First-principles data

We ran DFT-r2SCAN on cubic Mg<sub>2</sub>Ni<sub>6</sub>C in Fm-3m, no. 225 and found that its volume is 11.0 Å³ per atom.